First-principles data

[vdW-DF-C09] V2Cr2GaSe8(110) slab [Imm2, No. 44], 15.1 Å thin film (remark: doubtful: it includes the strain energy of another functional's geometry): surface energy γ = 0.54 J/m²
[r²SCAN] HT-TiPtGe(010) slab, 7.7 Å thin film: surface energy γ = 2.04 J/m²
[HSE06] ScPdAuAg(100) slab [I-4m2, No. 119], 4.0 Å thin film (remark: doubtful: it includes the strain energy of another functional's geometry): surface energy γ = 1.25 J/m²
[r²SCAN] Ca3Zn2Ga(11-20) slab [P-3m1, No. 164], 7.7 Å thin film (remark: doubtful: it includes the strain energy of another functional's geometry): surface energy γ = 0.79 J/m²
[r²SCAN+SOC] Sc2BiS(11-20) slab [R-3m, No. 166], 7.6 Å thin film: surface energy γ = 0.89 J/m²
[HSE06] SrAuP(100) slab [I-4m2, No. 119], 4.3 Å thin film (remark: doubtful: it includes the strain energy of another functional's geometry): surface energy γ = 0.85 J/m²
[HSE06] CrIr5(10-10) slab [P-62m, No. 189], 8.1 Å thin film (remark: doubtful: it includes the strain energy of another functional's geometry): surface energy γ = 2.65 J/m²
[HSE06] CaLa2Pt2 [P4/mbm], (100) surface, 7.9 Å film (remark: doubtful: it includes the strain energy of another functional's geometry): surface energy γ = 0.73 J/m²